First-principles data

LDA run on triclinic C6H2B2Cl2Se4 in P-1, at 2 GPa finished: calculated bandgap energy = 2.63 eV
r2SCAN run on monoclinic KAgO2 (potassium silver oxide) in C2/c finished: total-energy difference E − E_Pmmm = 21.58 meV per atom